First-principles data

* ordered Cd0.25Zn0.75O (space group Amm2): TPSS hole eff. mass (directional harmonic avg.) 0.261 m0
* ZnSiO3 (space group Imm2): GGA-PBEsol hole eff. mass (directional harmonic avg.) 0.983 m0
* double perovskite Cs2AgAsCl6: GGA-PBEsol hole eff. mass (directional harmonic avg.) 0.440 m0
* WMo2S6 (space group P3m1), +2% uniaxial strain along [11-20]: GFN1-xTB (tight binding) (remark: doubtful: it relaxed to a cell whose proportions differ from the given one's by over 8%) hole eff. mass (directional harmonic avg.) 0.742 m0, ΔE vs. the undeformed cell 3.237 meV/atom, uniaxial stress (tension positive) 2.917 GPa
* ScZnInO4 (space group R3m): GGA-PBEsol hole eff. mass (directional harmonic avg.) 1.902 m0
* SnHgS2 (space group R3m): rev-vdW-DF2 hole eff. mass (directional harmonic avg.) 0.778 m0, arithmetic mean of the Voigt and Reuss shear moduli 7.95 GPa, aggregate Young's modulus Y (VRH) 22.14 GPa, elastic stiffness constant C11 39.99 GPa, elastic stiffness constant C12 28.69 GPa
* ordered Ge0.5Si0.5O2 (space group Cmmm): GLLB-SC hole eff. mass (directional harmonic avg.) 1.567 m0
* ordered Mg0.5Zn0.5O (space group Pm), +2% biaxial (010) strain at constant perpendicular cell length: GGA-PBEsol hole eff. mass (directional harmonic avg.) 0.845 m0, ΔE vs. the undeformed cell 7.724 meV/atom, mean in-plane stress σ_∥ (positive = tensile) 5.341 GPa
* Zn3S2Se (space group P3m1), at 3 GPa: GGA-PBEsol hole eff. mass (directional harmonic avg.) 0.318 m0
* cubic BaSnO3 (space group Pm-3m), +1% uniaxial strain along [001], other dimensions held: GGA-PBEsol (remark: doubtful) hole eff. mass (directional harmonic avg.) 0.976 m0
* layered perovskite Na2La2Ti3O10: GGA-PBEsol (remark: doubtful) hole eff. mass (directional harmonic avg.) 1.651 m0
* InCrBr3 (space group P21/c): rev-vdW-DF2 (remark: doubtful: the gap is so narrow that the bands may be inverted) hole eff. mass (directional harmonic avg.) 1.499 m0
* Tl3BiCl6 (space group Fm-3m): r²SCAN hole eff. mass (directional harmonic avg.) 0.194 m0
* cubic K3Sb (space group Fm-3m): GGA-PBE (remark: doubtful) hole eff. mass (directional harmonic avg.) 0.366 m0
* CdSnO2 (space group P2_1/m): r²SCAN hole eff. mass (directional harmonic avg.) 0.876 m0
* MgCd2SeTe2 (space group P3m1): GGA-PBE hole eff. mass (directional harmonic avg.) 0.212 m0, arithmetic mean of the Voigt and Reuss shear moduli 13.52 GPa, aggregate Young's modulus Y (VRH) 36.23 GPa, elastic stiffness constant C11 58.89 GPa, elastic stiffness constant C12 28.27 GPa
* chalcopyrite MgSiAs2 (space group I-42d): GGA-PBEsol hole eff. mass (directional harmonic avg.) 0.220 m0
* WMoS3Se (space group P3m1): PBE+D3(BJ) hole eff. mass (directional harmonic avg.) 0.733 m0
* Cu2InScO4 (space group P2/m), using the Cu2InAlO4 cell parameters: r²SCAN (remark: doubtful) hole eff. mass (directional harmonic avg.) 4.077 m0
* InAl5P6 (space group Cm), on the lattice of GaAl5P6: GGA-PBE hole eff. mass (directional harmonic avg.) 0.433 m0
* ordered Hf0.25Zr0.75O2 (space group C222): GGA-PBEsol (remark: doubtful) hole eff. mass (directional harmonic avg.) 1.152 m0
* Li3AgC2O6 (space group C2/m), at 12 GPa: GGA-PBE (remark: doubtful) hole eff. mass (directional harmonic avg.) 1.436 m0
* rhombohedral KNbO3 (space group R3m), +1.6% biaxial strain in the (0001) plane: r²SCAN hole eff. mass (directional harmonic avg.) 1.678 m0, ΔE vs. the undeformed cell 5.336 meV/atom, mean in-plane stress σ_∥ (positive = tensile) 4.277 GPa
* CsCl-type caesium auride, at 2 GPa: GGA-PBEsol hole eff. mass (directional harmonic avg.) 0.089 m0